Calculated properties

- non-crystalline HfO1.13N0.58: r2SCAN (remark: a learned potential made the glass) static relative permittivity 24.6
- amorphous C65B25H10 (2.823 g/cm3): r2SCAN+rVV10 (remark: a learned potential made the glass) modulus of elasticity in tension 501 GPa, average atomic coordination 3.92, average bond distance 1.562 Å, energy of formation 0.449 eV atom⁻¹, pressure 19 GPa
- amorphous Zr64Fe20Ta8W8: r2SCAN (remark: a learned potential made the glass) dens. 8.275 g/cm3, average atomic coordination 12.4, average bond distance 3.046 Å, energy of formation 0.149 eV atom⁻¹
- amorphous 82.4TiO2–17.6Nb2O5 (mol%): r2SCAN (remark: a learned potential made the glass) static relative permittivity 25.6
- amorphous 50HfO2–42TiO2–8ZrO2 (mol%): r2SCAN with HSE06's shift (remark: a learned potential made the glass) computed optical band gap (Tauc) 4.32 eV, refractive index (633 nm) 2.202
- amorphous Ge32As16Se52: r2SCAN+rVV10 (remark: a learned potential made the glass) dens. 4.491 g/cm3, modulus of elasticity in tension 21.0 GPa, average atomic coordination 2.80, average bond distance 2.423 Å, energy of formation -0.127 eV atom⁻¹
- amorphous Hf0.88Ba0.12O0.92N0.64: r2SCAN+rVV10 (remark: a learned potential made the glass) dens. 9.196 g/cm3, modulus of elasticity in tension 130 GPa, average cation coordination 6.00, average bond distance 2.228 Å, energy of formation -2.82 eV atom⁻¹
- amorphous P15As5Se80: r2SCAN+rVV10 (remark: a learned potential made the glass) dens. 3.971 g/cm3, modulus of elasticity in tension 13.2 GPa, average atomic coordination 2.21, average bond distance 2.335 Å, energy of formation 0.0465 eV atom⁻¹
- amorphous Ge50Sb20Te30: r2SCAN with HSE06's shift (remark: a learned potential made the glass; this method failed a lab check: Tauc gap, between like materials) computed optical band gap (Tauc) 0.327 eV
- amorphous Fe70B20Y10: r2SCAN (remark: a learned potential made the glass) dens. 6.722 g/cm3, average atomic coordination 11.7, average bond distance 2.561 Å, energy of formation 0.0177 eV atom⁻¹
- amorphous 35.2B2O3–50.7SiO2–5.6Al2O3–8.5CaO (mol%): r2SCAN+rVV10 (remark: a learned potential made the glass) dens. 2.139 g/cm3, modulus of elasticity in tension 45.2 GPa, average cation coordination 3.67, average bond distance 1.612 Å, energy of formation -2.80 eV atom⁻¹
- amorphous Si79Mg21 oxynitride with 43% N: r2SCAN (remark: a learned potential made the glass) static relative permittivity 7.97
- amorphous 45.8Ga2O3–47.3SnO2–6.9In2O3 (mol%): r2SCAN+rVV10 (remark: a learned potential made the glass) dens. 5.906 g/cm3, modulus of elasticity in tension 126 GPa, average cation coordination 5.11, average bond distance 1.981 Å, energy of formation -1.89 eV atom⁻¹
- amorphous Si0.56B0.28Ba0.16O0.713N0.658: r2SCAN with HSE06's shift (remark: a learned potential made the glass) computed optical band gap (Tauc) 4.86 eV, refractive index (633 nm) 1.747
- amorphous Hf0.93Al0.07O0.786N0.786: r2SCAN+rVV10 (remark: a learned potential made the glass) dens. 9.756 g/cm3, modulus of elasticity in tension 167 GPa, average cation coordination 5.80, average bond distance 2.125 Å, energy of formation -2.65 eV atom⁻¹
- amorphous 62.5SiO2–25La2O3–12.5TiO2 (mol%): r2SCAN+rVV10 (remark: a learned potential made the glass) dens. 4.314 g/cm3, modulus of elasticity in tension 72.7 GPa, average cation coordination 5.45, average bond distance 2.133 Å, energy of formation -3.36 eV atom⁻¹
- amorphous As24Si13Ge11.5Se51.5: HSE06 (remark: a learned potential made the glass) computed band gap excluding tail states 2.33 eV
- amorphous As24Ge11.5Se38.1S26.4: r2SCAN+D3 (remark: a learned potential made the glass) ΔEf -0.110 eV atom⁻¹
- amorphous 81Nb2O5–19Bi2O3 (mol%): r2SCAN with HSE06's shift (remark: a learned potential made the glass) computed optical band gap (Tauc) 3.95 eV
- amorphous 77Al2O3–15B2O3–8Y2O3 (mol%): r2SCAN with HSE06's shift (remark: a learned potential made the glass) computed optical band gap (Tauc) 6.02 eV, refractive index (633 nm) 1.681
- amorphous Si50Al33Y17 oxide: r2SCAN with HSE06's shift (remark: a learned potential made the glass) computed optical band gap (Tauc) 6.45 eV, refractive index (633 nm) 1.618
- amorphous 90TiO2–10TeO2 (mol%): r2SCAN+rVV10 (remark: a learned potential made the glass) dens. 4.141 g/cm3, modulus of elasticity in tension 113 GPa, average cation coordination 5.51, average bond distance 1.948 Å, energy of formation -3.06 eV atom⁻¹
- amorphous 78TiO2–22Bi2O3 (mol%): r2SCAN+rVV10 (remark: a learned potential made the glass) dens. 5.959 g/cm3, modulus of elasticity in tension 89.0 GPa, average cation coordination 5.68, average bond distance 2.094 Å, energy of formation -2.69 eV atom⁻¹
- amorphous Hf51Ga27Zr15Ta7 oxide: r2SCAN+rVV10 (remark: a learned potential made the glass) dens. 7.670 g/cm3, modulus of elasticity in tension 134 GPa, average cation coordination 5.88, average bond distance 2.058 Å, energy of formation -3.23 eV atom⁻¹
- amorphous As22Ga15Ge9S54: a learned potential dens. 3.297 g/cm3, number density 39.09 atoms/nm³, average coordination number Z 2.799
- amorphous As33Ge30Te37: r2SCAN+rVV10 (remark: a learned potential made the glass) dens. 5.297 g/cm3, modulus of elasticity in tension 27.9 GPa, average atomic coordination 2.94, average bond distance 2.588 Å, energy of formation 0.0859 eV atom⁻¹
- amorphous Fe64B29Sc7: r2SCAN (remark: a learned potential made the glass) dens. 6.583 g/cm3, average atomic coordination 11.8, average bond distance 2.454 Å, energy of formation -0.0542 eV atom⁻¹
- amorphous SiO0.478N1.015: r2SCAN+rVV10 (remark: a learned potential made the glass) dens. 2.833 g/cm3, modulus of elasticity in tension 195 GPa, average cation coordination 3.99, average bond distance 1.714 Å, energy of formation -1.57 eV atom⁻¹
- amorphous 85SiO2–15GeO2 (mol%): r2SCAN with HSE06's shift (remark: a learned potential made the glass) computed optical band gap (Tauc) 6.30 eV, refractive index (633 nm) 1.491
- amorphous In11Sn7Se52Te30: r2SCAN+rVV10 (remark: a learned potential made the glass) dens. 5.311 g/cm3, modulus of elasticity in tension 22.8 GPa, average atomic coordination 2.74, average bond distance 2.660 Å, energy of formation -0.167 eV atom⁻¹
- amorphous 66.7SiO2–29.3B2O3–4P2O5 (mol%): r2SCAN (remark: a learned potential made the glass) static relative permittivity 3.65
- amorphous Ni50W50: r2SCAN (remark: a learned potential made the glass) dens. 15.10 g/cm3, average atomic coordination 12.3, average bond distance 2.663 Å, energy of formation 0.209 eV atom⁻¹